Crystal  Symmetry  Theory  Fractional change in magnetic moment per fractional change in volume  Bulk modulus [GPa]
MgMnCu4Ga2  P4/mmm  r²SCAN  0.37  113